## Cd2Mg2STe3 [No. 156]
revM11 results
theoretical Eg: 6.09 eV

## scandium sesquitelluride [No. 167]
LDA results
theoretical Eg: 0.30 eV